Task: estimate the PBE+D3(BJ) result for NbWS4 (No. 187) (+1% uniaxial deformation along [11-20]).
Answer: mean lateral strain ε_lat -0.181 %

Q: What does PBEsol give for Y2Sc2InN5 (R3m) (-0.75% uniaxial strain along [0001])?
A: The mean lateral strain ε_lat is 0.155 %.

Q: What does PBE+D3(BJ) give for WMo3S8 (No. 187) (-1.5% uniaxial deformation along [11-20])?
A: The mean lateral strain ε_lat is 0.257 %.

Q: What does r²SCAN+D3(BJ) give for Sn3S2Se4 (No. 156) (-0.75% uniaxial deformation along [1-100])?
A: The mean lateral strain ε_lat is 0.207 %.